[PBE+D3(BJ)] Al4 S1 Se3 in P3m1, No. 156, (0001)-plane biaxial strain: +3%: atomic volume = 25 Å³ per atom
[GGA-PBEsol] Cd4ZnO5 in R-3m: atomic volume = 12 Å³ per atom
[CHGNet 0.3.0 (machine-learned potential)] Ca2 Ge1 Pd2 in Fdd2, No. 43, (100)-plane biaxial strain: +1%: atomic volume = 22 Å³ per atom
[SevenNet-0 (machine-learned potential)] Mn1 O7 Sb2 Zn1 in C2, No. 5, uniaxial strain ε = -1.6% along [010]: atomic volume = 15 Å³ per atom